Calculated properties

At the DFT (PBEsol) level, SrLaCoH₆(110) surface (space group F-43m, #216) (7.7 Å thick film) shows a z_max − z_min of the slab's atomic positions of 7.102 Å and a shortest interatomic distance of 1.593 Å.
At the hybrid DFT (HSE06) level, CaZnAsH(11-20) surface (space group R-3m, #166) (8.2 Å thick film) shows a z_max − z_min of the slab's atomic positions of 6.539 Å and a shortest interatomic distance of 1.669 Å.
According to hybrid DFT (HSE06), the (110) surface of Sr2RuH6 (space group Fm-3m) (10.6 Å film) has a z_max − z_min of the slab's atomic positions of 10.16 Å and a shortest interatomic distance of 1.712 Å.
At the DFT (PBEsol) level, AgIn₁₂Bi₆(10-11) surface (space group R-3, #148) (16.2 Å thick film) shows a z_max − z_min of the slab's atomic positions of 15.21 Å.
At the hybrid DFT (HSE06) level, BaHAt(100) surface (space group P4/nmm, #129) (11.8 Å thick film) shows a z_max − z_min of the slab's atomic positions of 9.981 Å and a shortest interatomic distance of 2.561 Å.
According to DFT (r2SCAN), GeSiC(010) surface (space group Cm, #8) (9.9 Å thick film) (remark: doubtful: the cells may differ in a second way, such as a distortion that only some of them made, so their differences needn't come from the stated change) has a z_max − z_min of the slab's atomic positions of 8.991 Å.
According to DFT (r2SCAN), the (100) surface of CdC4N2H4Cl2 (space group C2/m) (5.8 Å film) has a z_max − z_min of the slab's atomic positions of 4.007 Å and a shortest interatomic distance of 1.084 Å.
According to hybrid DFT (HSE06), Na₂PdH₆(111) surface (space group Fm-3m, #225) (8.3 Å thick film) has a z_max − z_min of the slab's atomic positions of 6.143 Å and a shortest interatomic distance of 1.615 Å.
At the DFT (r2SCAN) level, SrH₂PbO₂Br₂(010) surface (space group Cm, #8) (10.1 Å thick film) shows a z_max − z_min of the slab's atomic positions of 9.960 Å and a shortest interatomic distance of 0.961 Å.
According to hybrid DFT (HSE06), the (111) face of lithium hexahydridoplatinate(IV) (space group Fm-3m, #225) (11.4 Å thick film) has a z_max − z_min of the slab's atomic positions of 9.677 Å and a shortest interatomic distance of 1.623 Å.
At the DFT (r2SCAN) level, YbAl₂Ge₂(0001) surface (space group P-3m1, #164) (13.5 Å thick film) (remark: doubtful) shows a z_max − z_min of the slab's atomic positions of 11.56 Å.
At the hybrid DFT (HSE06) level, Pb₅Se₂Te₃(100) surface (space group Immm, #71) (8.9 Å thick film) shows a z_max − z_min of the slab's atomic positions of 7.133 Å.